At the RPBE on r2SCAN geometries level, a platinum dopant on a niobium site in NbN (space group P$\bar{6}$m2, #187) (chemical potentials bounded by the elemental phases or spontaneous vacancy formation, competing compounds not considered) (remark: not checked against measurements) shows a dissolution energy of Pt from bulk Pt (Nb-rich) of 4.32 eV and a dissolution energy of Pt from bulk Pt (N-rich) of 2.41 eV.
At the r²SCAN level, a free-standing 0.62 nm diameter [100] nanowire of TaC (space group Fm-3m) (12 atoms per repeat, as Ta6C6) shows a mean change in bond length after relaxation, relative to the as-cut structure of -1.7 % and a maximum internuclear distance across the wire of 5.0 Å.
At the DD-PBE0 on HSE06 geometries level, a gallium dopant on a silicon site paired with a sulfur dopant on an oxygen site in quartz (SiO$_2$) (space group P3$_2$21, #154) (charge 0, spin 1/2, about C1 symmetry, nucleus: Ga with 3 O at 1.76 to 1.79 Å and 1 S at 2.34 Å, part of the defect, 2.34 Å from the atom with the most spin) shows an e²qQ/h for ⁶⁹Ga of 57.5 MHz and a spin density integrated over the atom's Voronoi cell of -0.005 electrons.
According to HSE06, a magnesium dopant on a silicon site paired with a carbon self-interstitial in 4H-SiC (4H polytype, charge +1, spin 1/2, on the quasi-cubic site of Si, about Cs symmetry, nucleus: C with 1 C at 1.52 Å and 3 Si at 1.91 to 1.95 Å, 1.52 Å from the atom with the most spin) has a principal ¹³C hyperfine coupling constant of smallest magnitude of -9.46 MHz, an A(¹³C) principal value (second largest in magnitude) of -11.2 MHz, a ¹³C hyperfine tensor eigenvalue with the largest absolute value of 11.3 MHz and a core-polarization contribution to the ¹³C isotropic hyperfine coupling constant of -5.36 MHz.
At the r2SCAN+rVV10//rev-vdW-DF2 level, the cleavage of AlI$_4$* into AlI$_3$* and I* on the Al/Cu-terminated (101) surface of θ-phase CuAl$_2$ (remark: the same calculation in rev-vdW-DF2 missed its lab check) shows an activation energy from the adsorbed reactant of 0.14 eV.
According to HISS, interstitial C near the a-HfO$_2$/a-InGaZn$_4$O$_7$ interface (4.5 Å into the amorphous InGaZn4O7 from interface 2, bonded to 3 O at charge +4, bonded to 1 Ga + 2 O at charge +2, Fermi level at the VBM of amorphous InGaZn4O7, against graphite) (remark: one site in one model; includes a wider rearrangement of the stack; the defect moves or rebonds away from this site; not converged with the cell's size; not checked against measurements) has a formation energy of the defect with charge q = +3 of -7.17 eV.
According to r²SCAN, an O atom (bonded to 1 In and 2 Ga; 3.96 Å from the defect) at an O vacancy with one H 4.1 Å away (charge +1; as H on metal; the missing O was bonded to 3 Ga; the metals nearest to the vacant site are Ga at 2.2 Å, Ga at 2.6 Å, Ga at 2.9 Å, Ga at 3.1 Å and Ga at 3.1 Å) in amorphous In-Ga mixed oxide with a molar In-to-Ga ratio of 1:5 (remark: such values missed their lab check; a learned potential made the glass) has a ¹⁷O quadrupolar coupling constant C_Q of 5.55 MHz and an EFG asymmetry parameter η of 0.32.
According to rev-vdW-DF2, the reaction Ru(tmm)(CO)3* → Ru(CO)3* + tmm* on Al-terminated RuAl(100) precovered with 3.1 CH3CH(CH2)CH3 per nm² (1.61 nm² cell, tmm: trimethylenemethane) (remark: this method missed its lab check on clean surfaces' barriers; only an estimate, as no saddle converged; the clean surface's value is doubtful) has a change in transition-state energy from the clean surface, with both energies relative to the gas of 3.14 eV.
According to HSE06 on r2SCAN geometries, CdTe:Al (F-43m, N_Al = 4.5×10²⁰ cm⁻³, 3.12% of Cd sites) (periodically arranged neutral impurities, cell dimensions from r2SCAN+rVV10 for the undoped crystal, no spin-orbit interaction) (remark: this method missed its lab check) has a computed ΔE$_g$ on doping (host-like band edges) of -0.061 eV.
According to HSE06, interstitial K in cubic Sc2O3 (space group Ia-3) (remark: the carriers may be the host's own; a lower state may be missing; this method missed its lab check on levels) has a ZPL energy for hole capture by the 0 charge state of 4.90 eV, a relaxation energy for hole capture in charge state 0 of 1.21 eV, an avg. phonon energy (h⁺ capture at q = 0) of 59 meV, a lower limit of the Huang-Rhys parameter for hole capture at q = 0 of 20.5, a classical activation energy for non-radiative capture of a hole by the defect with charge 0 of 2.81 eV and a peak photon energy emitted if hole capture by the 0 charge state is radiative of 3.69 eV.
According to r²SCAN, an O atom (bonded to 2 In and 1 Ga; 3.25 Å from the defect) at an O vacancy holding one H (charge -1; as H on metal; the missing O was bonded to 2 In and 1 Ga; nearest metals In at 1.9 Å, In at 2.0 Å, Ga at 2.8 Å, In at 3.4 Å and In at 3.4 Å) in amorphous In-Ga oxide (In:Ga = 2:1) (remark: not checked against measurements; a learned potential made the glass; it may ionize in a larger cell; metals trap two of the electrons, and in HSE06 such forms are almost never as stable as charge +1; includes a lasting rearrangement of the glass; without the cell's charged background, about 0.2 eV higher per unit of positive charge; with the core hole its sign may differ) has an initial-state O 1s core-level binding energy shift relative to the O average in the defect-free film of -0.36 eV and an initial-state O 1s core-level binding energy shift relative to the same atom in the defect-free structure of -0.10 eV.
According to r2SCAN+rVV10//rev-vdW-DF2, NO adsorbed on Ru(0001) precovered with 2.9 tmm per nm² (1.02 nm² cell, tmm: trimethylenemethane) (remark: the same calculation in rev-vdW-DF2 missed its lab check on clean surfaces) has an adsorption energy ΔE$_{ads}$ (exothermic negative) of -2.89 eV and a ΔΔE_ads vs. clean surface (positive = weaker binding) of 0.01 eV.